DFT results

| compound | space group | case | functional | remark | result |
|---|---|---|---|---|---|
| gaseous Nb(CF3)Cl4 | - | name: tetrachloro(trifluoromethyl)niobium | ωB97M-V without VV10//ωB97X-D3(BJ) | - | molecular dipole moment 1.79 D |
| Ta | #229 | randomly distributed substitutional Nb on Ta sites, concentration of 12.0 per 100 host sites | DFT (PBEsol) | - | crystal density 16.1 g cm⁻³; volume change relative to the perfect crystal with the same number of lattice sites (uncertainty at least 0.5 percentage points) 0.1 % |
| diamond-cubic Ge | #227 | V(Ge)-O(i) pair, spin-polarized, total moment 0 μB at charge state 0 and 1 μB at charge state -1 | HSE06 hybrid DFT | such values missed their lab check | Franck–Condon shift d_FC in charge state 0, from the geometry of charge state -1 0.11 eV; HR factor, q = 0, starting at the q = -1 geometry 9.9; effective harmonic phonon energy of the q = 0 potential energy curve in the 0/-1 configuration coordinate diagram 11 meV; Franck–Condon shift d_FC in charge state -1, from the geometry of charge state 0 0.11 eV; HR factor, q = -1, starting at the q = 0 geometry 10; effective harmonic phonon energy of the q = -1 potential energy curve in the 0/-1 configuration coordinate diagram 11 meV |
| TiSi2 | #180 | C40, tension ∥ [0001], all other σ_ij = 0 | r2SCAN meta-GGA | past the first instability in r2SCAN | [2-1-10] lateral strain at a longitudinal tensile strain of 12.5% -0.8 %; [2-1-10] lateral strain at a longitudinal tensile strain of 15% -0.9 %; [2-1-10] lateral strain at a longitudinal tensile strain of 17.5% -1.0 %; [2-1-10] lateral strain at a longitudinal tensile strain of 20% -1.3 %; [2-1-10] lateral strain at a longitudinal tensile strain of 22.5% -1.5 %; [2-1-10] lateral strain at a longitudinal tensile strain of 25% -1.8 % |
| periclase (MgO) | - | B(Mg)-V(O) pair, charge +1, atom: Mg with 5 O at 2.01 to 2.15 Å and 1 B at 2.37 Å, 2.2 Å from the defect | r2SCAN meta-GGA | - | ground-state Bader charge of Mg 1.65 e; Bader charge difference Δq of Mg (defective minus pristine crystal) -0.02 e |
| Ti5Si3(0001), Si/Ti-terminated: cyclo[CH(SiH)CHCHCHCH]* → cyclo[CH(Si)CHCHCHCH]* + H* | - | - | r²SCAN+rVV10//rev-vdW-DF2 | the same calculation in rev-vdW-DF2 missed its lab check; run without spin, with rev-vdW-DF2's change with spin added; the program warned about an electronic state; the barrier may be too low, as DFT didn't follow the whole path; the barrier may be far too high, as the path may not begin at the reactant's lowest pose | forward activation barrier from the adsorbed reactant 0.66 eV |
| NbH3Cp2 adsorbed on Si-terminated NbSi2(10-12) precovered with 4.9 I per nm² | - | A = 2.05 nm² | RPBE//rev-vdW-DF2 | the same calculation in rev-vdW-DF2 missed its lab check on clean surfaces; the surface itself rearranges; the clean surface was searched harder than the layer | shift in adsorption energy vs. the clean surface (positive if weaker) 0.62 eV |
| reaction Ru(EtCp)(dmpd)* → Ru(cyclo[C(CH2CH3)CCHCHCH])(dmpd)* + H* on Ru(10-15) precovered with 5.9 CO per nm² | - | 1.69 nm² cell, dmpd: 2,4-dimethylpentadienyl | harmonic transition-state theory on optB88-vdW//rev-vdW-DF2 | the same calculation in rev-vdW-DF2 missed its lab check on clean surfaces' barriers; the barrier may be too high, as the path starts above the reactants' lowest state; any barrier to entering the layer is left out; may be too fast, as any rise to the separated fragments isn't counted | log10(reaction probability per collision from the gas) at 300 °C, site blocking by the layer ignored 0.0 |
| sinoite (Si2N2O) | - | P(Si)-P(Si) pair, charge -1, spin 1/2, about C1 symmetry, nucleus: Si with 1 O at 1.63 Å and 3 N at 1.70 to 1.74 Å, 3.8 Å from the atom with the most spin | r²SCAN on HSE06 geometries | this charge is never the stable one | spin density integrated over the atom's Voronoi cell 0.001 electrons |
| zinc blende InP | - | P(In) defect, spin-polarized, total moment 0 μB at charge state +2 and 1 μB at charge state +1 | r2SCAN meta-GGA | - | ΔQ (+2/+1) 3.35 amu^½ Å; max. atomic displacement, +2/+1 0.25 Å |
| β-Si3N4 | - | Al(Si)-C(Si) pair, M_tot = 1 μ_B at q = 0, M_tot = 0 μ_B at q = -1, metastable state at q = -1 | r2SCAN meta-GGA | from an extrapolated curve; such barriers missed their lab check, and real ones can be far lower | classical electron capture barrier at charge 0 from the configuration coordinate diagram 2.25 eV; ΔE_b for hole capture, q = -1 (classical, from potential energy curves along the configuration coordinate) 0.07 eV |
| monoclinic ZrO2 | #14 | La(Zr)-V(O) pair, charge 0, spin 1/2, on the O site with 3 Zr at a mean 2.09 Å, about C1 symmetry, nucleus: Zr with 7 O at 2.04 to 2.29 Å, 3.46 Å from the atom with the most spin | PBEsol on HSE06 geometries | - | spin density integrated over the atom's Voronoi cell 0.006 electrons |
| bare cubic TaN(100), distorted | - | Si atom (bonded to 4 F, and to N and Ta of the surface) of intact adsorbed SiF4, coverage 0.65 per nm² | r²SCAN ΔSCF on r²SCAN+rVV10 geometries | its lab check passed, but had no case like this; the thin slab distorts; the surface is metastable, as it has a lower form; partly dissociated, with a bond stretched by over 18%; the slab is probably too thin, so it may be 0.4 eV off | Si 2p3/2 binding energy (referenced to the Fermi level, calibrated to one measured line) 102.65 eV |
| the reaction 5 TiI4(g) + 4 SiCl4(g) + 18 H2(g) → Ti5Si4(s) + 16 HCl(g) + 20 HI(g) | - | - | rev-vdW-DF2 | this method missed its lab check, putting depositions too far uphill | reaction energy from total electronic energies 27.04 eV; reaction free energy at 200 °C with each gas at 1 bar 19.84 eV; reaction free energy at 300 °C with each gas at 1 bar 18.45 eV; reaction free energy at 400 °C with each gas at 1 bar 17.07 eV |
| reaction ZrCpCl3* + SiH3* → ZrCpCl2* + SiH3Cl* on Si-terminated ZrSi2(021) (axes c < a < b) | - | - | rev-vdW-DF2 | this method missed its lab check | activation barrier with respect to the separately adsorbed reactants 1.08 eV |
| Si occupying one C site near the interface between (0001)-oriented 4H-SiC and its Al2O3 overlayer | - | 0.5 Å into the 4H-SiC from interface 2, the C face, (000-1), of 4H-SiC against Al2O3, at a site bonded to 1 O + 3 Si, Fermi level at the VBM of 4H-SiC, against Si and graphite | r2SCAN meta-GGA | one site in one model; not converged with the cell's size; not checked against measurements | E_f (q = +1) 0.61 eV |
| rhombohedral LaAlO3 | R-3c | Mg on Al's site next to a vacancy of Al, in its lowest form at each charge | DD-r²SCAN | rough, as the host's stress is far from linear; the pair may not be bound; not checked against measurements | defect relaxation volume in charge state -4 at E_F = E_VBM 17.3 Å^3; relaxation volume at charge -4, Fermi level at the bottom of the conduction band 22.7 Å^3; gradient of formation energy against tensile biaxial strain, (001) plane, charge -4, p-type limit (E_F at VBM) -337 meV/%; strain sensitivity of the defect formation energy under [100] uniaxial tensile stress, signed minimum over orientations (q = -4, Fermi level at VBM) -107 meV/%; max. dE_f/dε over orientations (uniaxial stress ∥ [100], tensile ε > 0, q = -4, E_F = E_VBM) -65 meV/% |
| reaction Ir(EtCp)(cod)* → Ir(cyclo[C(CH2CH2)CHCHCHCH])(cod)* + H* on Ir(100) | - | cod: 1,5-cyclooctadiene | harmonic transition-state theory on optB88-vdW//rev-vdW-DF2 | the same calculation in rev-vdW-DF2 missed its lab check on barriers; an adsorbate's ring lies on the surface, and has nearly left its metal | log10 of the site-normalized backward rate constant in s⁻¹ at unit coverages, 300 °C -19.4 |
| CF2O adsorbed on Rh(100) | - | - | rev-vdW-DF2 | some starts fell apart, so it may be short-lived | d(O_ads–Rh_surf), shortest 2.10 Å; d(C_ads–Rh_surf), shortest 2.07 Å; length of the O–C bond in the adsorbed state 1.35 Å; largest C-F bond length inside the adsorbate 1.43 Å |
| amorphous HfO2 with 6.7 F per nm² | - | etch step *HfF4 + HCl(g) → *HfF4-Cl + H (on 1 O), where Cl is shared with Hf (HCl splitting its H-Cl bond), at a site where one Hf atom starts bonded to O at 1.96, O at 2.03, O at 2.03, F at 2.16, F at 2.18, F at 2.25, F at 2.43 Å, 1.19 nm² cell | r²SCAN+rVV10 | one patch of a glass that a learned potential made; one site of one small amorphous model; the surface is metastable, as it has a lower form | ZPE correction to the adsorption energy before reaction 0.05 eV |
| lone Al adatom at a step of Nb(110) whose edge runs along a close-packed row | - | - | DFT (PBEsol) | the same calculation in r2SCAN+rVV10 missed its lab check on metal adatoms | step-foot adsorption energy, E_ads = E(slab+atom) − E(slab) − E(atom) -4.676 eV |
| SnS-type monolayer of SnGeS2 (Ge and S above, Sn and S below) | - | optimized from a polar starting geometry | r²SCAN+rVV10 | not checked against measurements | smallest Sn-S separation for Sn atoms having 5 neighbors 2.58 Å; longest Sn–S contact around Sn in 5-fold coordination 3.35 Å; smallest Ge-S separation for Ge atoms having 5 neighbors 2.39 Å; longest Ge–S contact around Ge in 5-fold coordination 3.49 Å |
| MgZn3Se4 | #215 | Al(i) defect, chemically ordered alloy | HSE06 hybrid DFT | a lower state may be missing; this method missed its lab check | most positive stable charge state 3 e; lowest thermodynamically stable charge state 0.00 e |
| hydroxylated wurtzite ZnO(10-10), with 3.0 terminal OH, 3.0 bridging OH and 3.0 H2O per nm² | - | reaction O-H* + WF6 → O-WF5* + HF (first ligand exchange), 1.34 nm² cell | r²SCAN+rVV10 | other bonds change too | ΔZPE‡ (transition state minus adsorbed state) -0.04 eV; zero-point vibrational energy (ZPVE) correction to the TS energy, relative to the separated reactants 0.01 eV; ZPE correction to the adsorption energy of the unreacted adsorbed state 0.05 eV; difference in zero-point energy between the separated products and the separated reactants (products minus reactants) -0.10 eV |
| indium gallium oxide (amorphous, 1 In per 5 Ga) | - | Ga atom (bonded to 4 O; 3.07 Å from the defect) at an O vacancy (charge +2; the missing O was bonded to 3 Ga; nearest metals Ga at 2.2 Å, Ga at 2.6 Å, Ga at 2.9 Å, Ga at 3.1 Å and Ga at 3.1 Å) | HSE06 on r²SCAN geometries | such values missed their lab check; a learned potential made the glass | ⁷¹Ga C_Q -19.0 MHz |
| indium gallium oxide (amorphous, 2 In per 1 Ga) | - | O atom (bonded to 3 In and 1 Ga; 2.92 Å from the defect) at interstitial H (charge -1; as H on metal; nearest metals In at 1.8 Å, Ga at 2.5 Å, Ga at 2.8 Å, Ga at 2.9 Å and Ga at 3.0 Å) | r2SCAN meta-GGA | not checked against measurements; a learned potential made the glass; usually not the lowest form at this charge; includes a lasting rearrangement of the glass; without the cell's charged background, about 0.2 eV higher per unit of positive charge; with the core hole its sign may differ | O 1s binding energy shift in the initial-state approximation, relative to the O mean in the pristine film 0.40 eV; O 1s binding energy shift without final-state effects, relative to the same atom in the absence of the defect 0.33 eV |
| alpha-GaN | - | Mn(Ga)-S(N) pair, charge 0, Cs symmetry, local vibrational mode: the 3rd highest of 3, mainly a stretch of Mn-S, in a phonon gap | HSE06 at r²SCAN's lattice | its lab check passed, but had no case like this | mode frequency (harmonic) 390 1/cm |
| near-interface V_Ga, fully strained (pseudomorphic) Al0.5Ga0.5N on GaN(0001) | - | 1.6 Å into GaN from interface 2, N-face GaN (000-1) / Al0.5Ga0.5N, 4-fold N coordination | HSE06 hybrid DFT | one site in one model | net spin moment, q = 0 3 μB; smallest N-N interatomic distance across the vacant site (charge state 0) 3.42 Å; maximum Hirshfeld spin moment on a single atom (N), charge state 0 0.72 μB |
| MoN | Pnma | K on Mo's site | r2SCAN meta-GGA | not checked against measurements; the perfect host can distort, which makes this less sure | K impurity formation energy, referenced to bulk K and bulk Mo 4.28 eV |
| gallium zinc oxide (amorphous, 1 Ga per 1 Zn) | - | Zn atom (bonded to 4 O; 3.78 Å from the defect) at an O vacancy with one H 4.0 Å away (charge -1; as H on metal; the missing O was bonded to 2 Ga and 2 Zn; the metals nearest to the vacant site are Ga at 1.3 Å, Zn at 1.8 Å, Zn at 2.1 Å, Zn at 3.2 Å and Zn at 3.4 Å) | r2SCAN meta-GGA | not checked against measurements; a learned potential made the glass; metals trap two of the electrons; without the cell's charged background, about 0.2 eV higher per unit of positive charge; with the core hole its sign may differ | Zn 1s binding energy shift in the initial-state approximation, relative to the Zn mean in the pristine film -0.42 eV; Zn 1s binding energy shift without final-state effects, relative to the same atom in the absence of the defect 0.04 eV |
| 4H-SiC | - | Gd(C) defect, 4H, C(k) site, q = +2, 1 unpaired electron, off-center Gd, phonon-carrier scattering neglected, directionally averaged | r²SCAN + T-matrix and Boltzmann transport | this method missed its lab check on dopants that give free carriers; the defect's scattering is probably a little low; leaves out scattering by the defect's spin or reorientation; may not be converged in the phonon mesh | critical defect concentration for a 10% drop in κ_L at 300 K 7.9e+17 per cm³; critical defect concentration for a 50% drop in κ_L at 300 K 1.5e+19 per cm³ |
| reactant complex of the gas-phase addition MoOCl4 + SiH3N(CH3)2 → Mo(N(CH3)2)(SiH3O)Cl4 | - | singlet spin state | r²SCAN-D4//ωB97X-D3(BJ) | not checked against measurements | relative enthalpy at 298 K (vs. separated reactants) -28.3 kJ mol⁻¹ |